Calculated properties

rutile tin(IV) oxide, H dopant on an O site (HO), charge state +1, free-carrier scattering neglected, defect concentration 1 × 10²⁰ cm⁻³, directionally averaged by HSE06 (partly with r2SCAN force constants) + T-matrix and Boltzmann transport (remark: the same calculation in r2SCAN missed its lab check on dopants that give free carriers; the defect's scattering is probably a little low) => decrease in the lattice contribution to the thermal conductivity at 300 K 35 %, additional thermal resistivity at 300 K 11 m K/kW
In-Ga-Zn oxide (amorphous, 2:1:1 metal atomic ratio), O atom (bonded to 1 Ga and 3 Zn; 3.51 Å from the defect) at an O vacancy holding one H (charge +1; as H on metal; the missing O was bonded to 1 In, 1 Ga and 1 Zn; nearest metals Zn at 1.7 Å, In at 2.1 Å, Ga at 2.5 Å, Ga at 3.0 Å and Zn at 3.6 Å) by HSE06 on r2SCAN geometries (remark: such values missed their lab check; a learned potential made the glass; includes a lasting rearrangement of the glass) => ¹⁷O quadrupolar coupling constant C_Q 3.09 MHz
α-cristobalite SiO2(101) functionalized with 4.9 NH2 groups per square nanometer, reaction N-H* + ZrCl4 → N-ZrCl3* + HCl (first ligand exchange), periodic cell with a 1.63 nm² cross section by r2SCAN+rVV10 (remark: this method missed its lab check on barriers; the surface is metastable, as it has a lower form) => activation energy from the adsorbed state 1.12 eV, transition state energy ETS referenced to the non-interacting reactants -0.59 eV, activation barrier for the reverse reaction, starting from the adsorbed products 0.04 eV, maximum rise in energy from any state to a later one on the full reaction and desorption profile 1.40 eV
InGaZnO4 (amorphous, low density, 5.53 g/cm³), O atom (bonded to 1 In, 1 Ga and 2 Zn; to 1 In, 1 Ga and 1 Zn without the defect; 2.52 Å from the defect) at an O vacancy holding two H (charge +2; as one H on metal and a hydroxyl; the missing O was bonded to 1 Ga and 2 Zn; nearest metals Ga at 2.1 Å, Zn at 2.2 Å, Zn at 2.5 Å, Zn at 3.3 Å and Ga at 3.9 Å) by r²SCAN (remark: such values missed their lab check; a learned potential made the glass; the sign means little, as η is near 1) => ¹⁷O quadrupolar coupling constant C_Q 2.63 MHz, EFG asymmetry parameter η 0.96